Calculated properties

When W at the Nb position (WNb) (14-fold site) in tetragonal Nb8N [P42/mnm] (substitution level 1/32) is calculated with r²SCAN, the cell parameter a is 9.589 Å, the lattice parameter c is 3.261 Å, the mean dopant–nearest-neighbour distance is 2.043 Å and the atomic volume change ΔΩ/Ω0 is -0.382 %.

We ran r2SCAN+D3(BJ) on a neutral S-on-Mo antisite (site 1 of 2) in VMo2NbS8 [Cm] (24-atom cell) and found that its DOS within ~0.4 eV of EF is 0.427 states/eV per atom.

When the (100) tetragonal Mg5Se4Te surface [I-4m2] (d_slab = 6.4 Å) is calculated with GGA-PBEsol, the E_vac − E_VBM is 5.42 eV.

We ran GGA-PBEsol on orthorhombic MgNiSi [Pnma] and found that its DOS within ~0.4 eV of EF is 0.369 states/eV per atom, its GH is 56.58 GPa, its Young's modulus (Voigt–Reuss–Hill average) is 146.2 GPa, its Hill-averaged Poisson ratio is 0.292, its longitudinal wave speed cL in a polycrystal is 6.621 km/s and its polycrystalline transverse sound velocity is 3.586 km/s.